r2SCAN+rVV10 run on silicon-rich hydrogenated amorphous silicon nitride (SiN:H) with 13% H (modelled as Si52N56H16), reaction Si-N + HCl → Si-Cl + H-N of one molecule with one Si-N bond, at one 1.73 Å bond picked as typical, with the attacked Si bonded to 1 H, 2 N and 1 Si, and the leaving N to 3 Si at angles of 108° and 127° to the bond, in the product (remark: the glass is a bond-switching model; the attacked bond doesn't fully break) finished: distance between the attacked Si and the leaving N = 2.06 Å, Si–Cl_mol distance at the attacked Si = 2.15 Å, d(Cl_molecule–H_transferred) = 3.71 Å, distance of the transferred hydrogen atom from the leaving nitrogen atom = 1.03 Å